Calculated properties

bromine-terminated silicon (100) in the 2×1 reconstruction (one Br at each end of every dimer), one impact of a neutral 50 eV Ar atom, incident along the surface normal, aim point 0.1 Å from the topmost Si, trajectory 0.77 Å from Br (2.1 Å above the top) and 0.10 Å from a top Si, T = 0 K, depth measured down from the topmost host atom (negative above)
functional: r2SCAN molecular dynamics
remark: one trajectory, not a mean
kinetic energy of the projectile (at 0.8 fs): 50.01 eV
kinetic energy of the projectile (at 5 fs): 49.97 eV
kinetic energy of the projectile (at 9.2 fs): 49.28 eV
kinetic energy of the projectile (at 13.5 fs): 44.69 eV
kinetic energy of the projectile (at 18.2 fs): 26.52 eV
kinetic energy of the projectile (at 20.7 fs): 17.00 eV